DFT results

With HISS, we obtain for an O atom replacing the N of an N dangling bond backed by two Si, near the Si3N4 interface on polar GaN faces (interface 2 between GaN (N face, (000-1)) and amorphous Si3N4, 2.5 Å into the Si3N4) (remark: one site in one model; the same calculation in HSE06 missed its lab check) a defect transition level (+2/+1) above EV of GaN of 1.01 eV.